Computed values

crystal	symmetry	case	method	remark	highest zone-center phonon frequency [cm⁻¹]
In2Al3P4Sb	R3m	-	SevenNet-l3i5 (machine-learned potential)	without LO-TO splitting	406
RbKBr2F2	Cmcm	+1.5% biaxial strain in the (100) plane	GGA-PBEsol	without LO-TO splitting	289